When the (100) surface of PtRhW (space group #44) (5.5-Å-thick slab) is calculated with DFT-r2SCAN, the vacuum work function is 4.6 eV.
When a (001) surface slab of CuZrHfSi₄ (about 7 Å thick, orientation given in the ordered crystal's axes, with zinc in place of the outermost copper) is calculated with DFT-HSE06, the vacuum work function is 4.4 eV.
We ran DFT-PBEsol on a (110) surface slab of CuScY (about 12 Å thick, orientation given in the ordered crystal's axes, with silver in place of the outermost copper) and found that its vacuum work function is 3.3 eV.
We ran DFT-HSE06 on the (110) surface of Al₅Ni₂Co₂Ir (space group #99) (8.2-Å-thick slab) (remark: doubtful) and found that its vacuum work function is 4.9 eV.
When a (100) film of Y2RhNiAl (about 8 Å thick (on the ordered crystal's own axes), with Zn for the outermost Al) is calculated with DFT-r2SCAN, the vacuum work function is 3.4 eV.
We ran r2SCAN+SOC on the (100) surface of GaIr₂Ti (space group #139) (4.1-Å-thick slab) and found that its vacuum work function is 4.2 eV.
When a (0001) surface slab of FeMn₃ (thickness ≈ 12 Å, indexed as {0001} in the underlying hexagonal cell, Sn substituted for the outermost Fe) is calculated with DFT-PBEsol, the vacuum work function is 4.3 eV.
When the (110) surface of Al₅Ag₃ (space group #123) (8.1-Å-thick slab) is calculated with DFT-PBEsol, the vacuum work function is 4.3 eV.